DFT results

At the ωB97M-V//ωB97X-D3(BJ) level, the gas-phase dissociation AsMe2(iPr) → AsMe2 + iPr (remark: not checked against measurements) shows a bond dissociation energy at 0 K of 2.52 eV.
At the DFT-r2SCAN level, N_O in amorphous In-Ga-Zn-O (In:Ga:Zn = 5:1:6) (remark: a learned potential made the glass; not checked against measurements, and a related check on crystals missed; a single hole may be bound too weakly) shows a standard deviation over sites of the effective correlation energy U of 0.50 eV.
At the CCSD(T)//ωB97X-D3(BJ) level, the gas-phase dissociative electron attachment e⁻ + ZrCp(OH) → ZrCp + OH⁻ (remark: not checked against measurements; a ground state's spin is unsure) shows a thermochemical threshold energy at 0 K of 4.02 eV.
According to scalar-relativistic r²SCAN, a neutral Mn atom interacting with a neutral La atom in vacuum (lowest electronic state found, the interaction energy over the bare nuclei's repulsion) (remark: not checked against measurements) has a screening function (0.3 Å apart) of 0.127, a screening function (0.35 Å apart) of 0.0995, a screening function (0.4 Å apart) of 0.0797, a screening function (0.45 Å apart) of 0.0637, a screening function (0.5 Å apart) of 0.0505 and a screening function (0.6 Å apart) of 0.0325.
According to DFT-r2SCAN, Sn substitution for Mo at the (112)[1-10] symmetric tilt GB in C11b-type MoSi2 (one solute atom per 0.82 nm²) (remark: not checked against measurements) has a segregation energy from a substitutional site in bulk MoSi2 (negative if bound) (most stable site) of -2.94 eV.
At the LAK on r²SCAN geometries level, a Zn atom (neighbours O at 1.96, 1.96, 2.02 and 2.11 Å; nearest metal Ga at 2.88 Å; 4.61 Å from the defect) at an O vacancy (charge +1; the missing O was bonded to 2 Ga and 1 Zn; nearest metals Ga at 1.5 Å, Zn at 2.3 Å, Ga at 2.4 Å, Ga at 3.0 Å and Zn at 3.5 Å) in gallium zinc oxide (amorphous, 5 Ga per 1 Zn) (remark: not checked against measurements; a learned potential made the glass; the isotropic part lacks core polarization; this form is never the stable one in HSE06) shows an isotropic ⁶⁷Zn hyperfine coupling of 7.1 MHz, a principal ⁶⁷Zn hyperfine value (smallest in size) of 6.2 MHz, a principal ⁶⁷Zn hyperfine value (middle in size) of 6.8 MHz and a principal ⁶⁷Zn hyperfine value (largest in size) of 8.4 MHz.
According to DFT-HSE06, O_i in an m-HfO2(010) stack between TiN(001) electrodes with 7.5 O/nm² in excess (in the electrode's outer plane at interface 2, 9.4×10¹³ per cm²) (remark: one site in one model; the defect moves or rebonds away from this site; includes a wider rearrangement of the stack; not checked against measurements) has a formation energy at the electrode's Fermi level (against O2 molecules) of -2.27 eV.
At the r²SCAN+rVV10 with PBEsol's Born charges and ε∞ level, perovskite SrTiO3 with 4 Ba for Sr in 8 formula units (one quasi-random cell, (001) film clamped to the lattice of SrRuO3, space group P42mc, pseudocubic axes a ≤ b, single domain at 0 K and fixed strain) (remark: this method missed its lab check; for one orientation of the dopants; the cell is polar, so this may be a frozen ferroelectric's response; r2SCAN+rVV10 missed a lab check of how strain shifts anatase's soft mode; omits the quantum motion that keeps real SrTiO3 non-polar) shows a polarization induced by 1 MV/cm (normal to the film, in the softer sense) of 3.55 μC/cm² and an energy density stored at 1 MV/cm (normal to the film, in the softer sense) of 1.85 J/cm³.